r2SCAN, against HSE06's band edges gives the point defect Cr_Y in lanthanum yttrium oxide (La3YO6) (R-3, No. 148) a donor level below the CBM of 3.33 eV, an acceptor charge transition level referenced to the VBM of 4.80 eV and an ionisation energy of the defect's deepest level with respect to the closer band edge of 2.06 eV.
r2SCAN, against HSE06's band edges predicts that the point defect Sb_Si in ZnMgSi2As4 (I-4, No. 82) has a donor level below the CBM of 0.54 eV, an acceptor charge transition level referenced to the VBM of 1.71 eV and an ionisation energy of the defect's deepest level with respect to the closer band edge of 0.54 eV.